First-principles data

C15H8ClFO2 (P-1); r2SCAN+rVV10 shifted to the HSE06 gap; n (λ = 589 nm, E at 45° to b): 1.73; n (λ = 589 nm, E at 21° to a): 1.88; n(589 nm) at 39° from c: 2.13